Task: estimate the r2SCAN result for the (101) surface of Mn3Pt (I4/mmm) (ending in half a plane of Mn over Mn and Pt).
Answer: E_surf 1.8 J m-2

Task: estimate the DD-RSH-CAM result for S vacancy in Cd4SeS3 (R3m) (site 3a at 0 0 0.56) (remark: further charges may be stable).
Answer: transition level ε(+2/0) measured from the VBM 1.47 eV and transition level ε(+2/0) measured down from the CBM 0.76 eV